{"formula": "Al4BP5", "sg": "R3m, No. 160", "xc": "r²SCAN", "E_f [eV per atom]": -0.52}
{"formula": "C4TaW2Zr", "sg": "C2/m, No. 12", "xc": "r²SCAN", "E_f [eV per atom]": -0.39}
{"formula": "Fe7RhNi2", "sg": "P3m1", "xc": "PET-OMat-S (machine-learned potential)", "E_f [eV per atom]": 0.06}
{"formula": "Fe2HfRu2Ti2Zr", "sg": "P-4m2, No. 115", "xc": "SevenNet-l3i5 (machine-learned potential)", "E_f [eV per atom]": -0.53}
{"formula": "MnSe4SiTl2", "sg": "I-42m, No. 121", "xc": "r2SCAN+rVV10", "E_f [eV per atom]": -0.65}
{"formula": "GeTe3", "sg": "P4/mmm", "xc": "HSE06", "remark": "doubtful: it includes the strain energy of another functional's geometry", "E_f [eV per atom]": 0.10}
{"formula": "Cl8Hg2PdTl2", "sg": "C2/m, No. 12", "xc": "rVV10", "E_f [eV per atom]": -0.89}
{"formula": "AuPt2Sn4", "sg": "R-3m, No. 166", "xc": "TPSS", "remark": "doubtful: it includes the strain energy of another functional's geometry", "E_f [eV per atom]": -0.42}
{"formula": "Cu2In2Se5Zn", "sg": "Cm, No. 8", "xc": "MACE-MPA-0+D3(BJ) (machine-learned potential)", "E_f [eV per atom]": -0.46}
{"formula": "As3Cd2KZn2", "sg": "R-3m, No. 166", "xc": "r2SCAN-L", "remark": "doubtful: it includes the strain energy of another functional's geometry", "E_f [eV per atom]": -0.34}
{"formula": "Ca2H4Pd", "sg": "I4/mmm, No. 139", "xc": "r²SCAN", "E_f [eV per atom]": -0.63}
{"formula": "Li9NTe3", "sg": "Pm-3m, No. 221", "xc": "GGA-PBEsol", "E_f [eV per atom]": -0.84}
{"formula": "Ni3ScSi2", "sg": "P6/mmm, No. 191", "xc": "MACE-MPA-0 (machine-learned potential)", "E_f [eV per atom]": -0.70}
{"formula": "Cu2CaSiS3Se", "sg": "Cm", "xc": "MACE-MPA-0 (machine-learned potential)", "E_f [eV per atom]": -0.83}
{"formula": "chalcopyrite As2GeMg", "xc": "optB86b-vdW", "remark": "doubtful: it includes the strain energy of another functional's geometry", "E_f [eV per atom]": -0.25}
{"formula": "Cd8Pb", "sg": "I4/mmm, No. 139", "xc": "HSE06", "E_f [eV per atom]": 0.02}
{"formula": "WPt2S4Se2", "sg": "P3m1", "xc": "LDA", "remark": "doubtful: it includes the strain energy of another functional's geometry", "E_f [eV per atom]": -0.44}
{"formula": "Cu2PbSe4Zn", "sg": "I-42m, No. 121", "xc": "GGA-PBEsol", "E_f [eV per atom]": -0.29}
{"formula": "HgSe4Zn3", "sg": "P-4m2, No. 115", "xc": "PET-OMat-S (machine-learned potential)", "E_f [eV per atom]": -0.57}
{"formula": "Ba4SSe3", "sg": "R-3m, No. 166", "xc": "r²SCAN", "E_f [eV per atom]": -2.40}
{"formula": "Ag2Bi2Ca2S3Se3", "sg": "Pm, No. 6", "xc": "MACE-MPA-0 (machine-learned potential)", "E_f [eV per atom]": -0.86}
{"formula": "GaIr4Ni3", "sg": "I4/mmm, No. 139", "xc": "MACE-MPA-0 (machine-learned potential)", "E_f [eV per atom]": -0.04}
{"formula": "AgF6NiRb2", "sg": "Fm-3m, No. 225", "xc": "MS1", "remark": "doubtful: it includes the strain energy of another functional's geometry", "E_f [eV per atom]": -2.15}
{"formula": "GaHf4Se8", "sg": "F-43m, No. 216", "xc": "MS1", "E_f [eV per atom]": -1.16}
{"formula": "Na2Pt4S5Se", "sg": "Cm, No. 8", "xc": "GGA-PBEsol", "E_f [eV per atom]": -0.62}
{"formula": "CaPdPtGe2", "sg": "I-4m2", "xc": "HSE06", "E_f [eV per atom]": -0.82}
{"formula": "Co2Ge2NiRu", "sg": "P3m1, No. 156", "xc": "PET-OMat-S (machine-learned potential)", "E_f [eV per atom]": -0.09}
{"formula": "V2PdCu", "sg": "P4/mmm", "xc": "RPA@r2SCAN", "E_f [eV per atom]": -0.07}
{"formula": "CdO7S2", "sg": "P-1, No. 2", "xc": "SevenNet-l3i5 (machine-learned potential)", "E_f [eV per atom]": -1.29}
{"formula": "Hf3Pt", "sg": "Pm-3n, No. 223", "xc": "TM", "E_f [eV per atom]": -0.50}
{"formula": "Ca2CoZnO2S2", "sg": "P3m1", "xc": "optB88-vdW", "remark": "doubtful: it includes the strain energy of another functional's geometry", "E_f [eV per atom]": -2.08}
{"formula": "Pt5S8Se2", "sg": "P-3m1", "xc": "rev-vdW-DF2", "E_f [eV per atom]": -0.45}